compound & symmetry & system & method & lowest optical-branch frequency at the BZ center (negative for an imaginary mode) [cm^-1] \\
\hline
1T-niobium(IV) telluride & - & - & rev-vdW-DF2 & 106.5 \\
Li₄Na₂AsSb & Pmm2, no. 25 & - & DFT (PBEsol) & 77.02 \\
Bi₄As₂Se₃ & P3̄m1, no. 164 & uniaxially strained by -3% along [11̄00], zero transverse strain & HSE06+D3 & 19.34 \\
ZnHg₂Se₃ & P3m1, no. 156 & - & SOGGA & 20.12 \\